{"formula": "Ba3Zn2P4", "sg": "C2/m", "case": "(20-1) surface", "xc": "r²SCAN", "ionization energy [eV]": 1.92}
{"formula": "tetragonal LaRbS₄(110) surface", "sg": "P4/nbm, no. 125", "xc": "r2SCAN+rVV10", "ionization energy [eV]": 5.71}
{"formula": "monoclinic AgHgSe(201) surface", "sg": "C2/m, no. 12", "xc": "r²SCAN", "ionization energy [eV]": 5.54}
{"formula": "monoclinic CdO₆Sr₂W(010) surface", "xc": "r2SCAN+rVV10", "ionization energy [eV]": 6.18}
{"formula": "triclinic Ca₄O₂₀Si₄SnTi₃(112̄) surface", "sg": "P1̄, no. 2", "xc": "r²SCAN", "ionization energy [eV]": 6.82}
{"formula": "rhombohedral OPSmZn(0001) surface", "sg": "R3̄m, no. 166", "xc": "r²SCAN", "remark": "4f levels left out", "ionization energy [eV]": 4.59}
{"formula": "orthorhombic Bi₂S₅Sr₂(100) surface", "sg": "Pnma, no. 62", "xc": "r2SCAN+rVV10", "ionization energy [eV]": 5.66}
{"formula": "rhombohedral La₃MoO₆(213̄1) surface", "sg": "R3̄, no. 148", "xc": "r2SCAN+U", "ionization energy [eV]": 3.63}
{"formula": "rock-salt CaTe(100) surface", "xc": "r²SCAN", "ionization energy [eV]": 4.85}
{"formula": "monoclinic CaO₂Pd(101̄) surface", "sg": "C2/m, no. 12", "xc": "r²SCAN", "ionization energy [eV]": 4.81}
{"formula": "tetragonal Ba₃P₂(001) surface", "sg": "I4̄2d, no. 122", "xc": "r²SCAN", "ionization energy [eV]": 2.72}
{"formula": "Sb(TeO3)Cl", "sg": "Pnma", "case": "(100) surface", "xc": "r2SCAN+rVV10", "ionization energy [eV]": 6.62}
{"formula": "trigonal AlGeTe₃(0001) surface", "sg": "P3̄1m, no. 162", "xc": "r2SCAN+D4", "ionization energy [eV]": 5.55}
{"formula": "orthorhombic Cu₂HgIn₂S₅(010) surface", "sg": "C222₁, no. 20", "xc": "r²SCAN", "ionization energy [eV]": 4.83}
{"formula": "rhombohedral CaSb₂Te₄(0001) surface", "sg": "R3̄m, no. 166", "xc": "r²SCAN", "ionization energy [eV]": 5.32}
{"formula": "orthorhombic Hf₃N₂O₃(110) surface", "sg": "Cmcm, no. 63", "xc": "r²SCAN", "ionization energy [eV]": 5.57}
{"formula": "rhombohedral MgO₃Sn₂(0001) surface", "sg": "R3̄, no. 148", "xc": "r²SCAN", "ionization energy [eV]": 4.82}
{"formula": "monoclinic BiIO₃Te(100) surface", "sg": "P2₁/c, no. 14", "xc": "r2SCAN+D4", "ionization energy [eV]": 6.51}
{"formula": "AgCd2GaS4", "sg": "Pmn21", "case": "(110) surface", "xc": "r²SCAN", "ionization energy [eV]": 6.03}
{"formula": "Na2Ca3Si3O10", "sg": "C2/c", "case": "(10-1) surface", "xc": "r²SCAN", "ionization energy [eV]": 4.91}
{"formula": "tetragonal Ga₂MoO₆(110) surface", "sg": "P4₂/mnm, no. 136", "xc": "r²SCAN", "ionization energy [eV]": 7.65}
{"formula": "Al₂MgO₄ spinel(100) surface", "sg": "Fd3̄m, no. 227", "xc": "r²SCAN", "ionization energy [eV]": 6.52}
{"formula": "rhombohedral P₂Sn₂Sr(0001) surface", "sg": "R3̄m, no. 166", "xc": "r2SCAN+rVV10", "ionization energy [eV]": 3.92}
{"formula": "cubic BiK₃O₃(100) surface", "sg": "I4̄3m, no. 217", "xc": "r²SCAN", "ionization energy [eV]": 3.68}